Calculated properties

DFT (LDA) run on MoSeTe, sheet finished: hole mass (harmonic mean over directions) = 0.644 m_e
DFT-PBEsol run on cubic NiTa2 (space group Fm-3m, #225) finished: density of states within about 0.2 eV of the Fermi level = 1.214 states/eV per atom
DFT-PBEsol run on hexagonal Pt2Si, [0001] axis strained uniaxially by +3.6% finished: density of states within about 0.2 eV of the Fermi level = 0.218 states/eV per atom
SevenNet-l3i5 (machine-learned potential) run on SiPb (space group I-4m2) (remark: doubtful: the cell is unstable against strain in DFT) finished: elastic constant C44 = 4.51 GPa, Poisson's ratio (Hill average) = 0.402, longitudinal speed of sound in a polycrystal = 2.920 km/s, transverse speed of sound in a polycrystal = 1.182 km/s, elastic Debye temperature = 135.3 K